Calculated properties

the reaction MoCp(CO)2(NO)* → Mo(cyclo[CCHCHCHCH])(CO)2(NO)* + H* on Mo(110) precovered with 11.4 O per nm², 1.75 nm² cell by optB88-vdW//rev-vdW-DF2 (remark: the same calculation in rev-vdW-DF2 missed its lab check on clean surfaces' barriers; the layer has a lower arrangement that the search missed; the layer rearranges into a higher form than its reference, and a lower one may exist) → ETS relative to the gas-phase reactant -1.60 eV, transition-state destabilisation relative to the clean surface, both energies referenced to the gas (positive = less stable) 2.32 eV
reaction Ir(Me-amd)(CO)2* → Ir(Me-amd)(CO)* + CO* on Ir(111) precovered with 5.6 NH per nm², 1.61 nm² cell, Me-amd: N,N'-dimethylacetamidinate by RPBE//rev-vdW-DF2 (remark: the layer has a lower arrangement that the search missed; the saddle has no imaginary mode on a rigid slab; the layer rearranges into a higher form than its reference, and a lower one may exist; the search may have missed a lower arrangement of the layer) → ETS relative to the gas-phase reactant 1.02 eV, transition-state destabilisation relative to the clean surface, both energies referenced to the gas (positive = less stable) 1.66 eV
HCOOH* → CHOH* + O* on Ru(10-15) precovered with 5.9 C2H5/nm², 1.35 nm² cell by rev-vdW-DF2 (remark: this method missed its lab check on clean surfaces' barriers; the layer has a lower arrangement that the search missed; the layer rearranges into a higher form than its reference, and a lower one may exist; the search may have missed a lower arrangement of the layer) → ETS relative to the gas-phase reactant 0.55 eV, transition-state destabilisation relative to the clean surface, both energies referenced to the gas (positive = less stable) 1.11 eV